| crystal | case | method | remark | ¹⁷O quadrupole coupling constant (C_Q) [MHz] |
|---|---|---|---|---|
| a-InGaZnO4 | O atom (bonded to 1 In, 1 Ga and 2 Zn; 3.12 Å from the defect) at interstitial H (charge -1; as a hydroxyl; nearest metals Zn at 2.4 Å, Zn at 2.4 Å, Zn at 2.4 Å, Zn at 2.9 Å and Zn at 3.0 Å) | HSE06 on r2SCAN geometries | such values missed their lab check; a learned potential made the glass; metals trap two of the electrons, and in HSE06 such forms are almost never as stable as charge +1; includes a lasting rearrangement of the glass | -3.88 |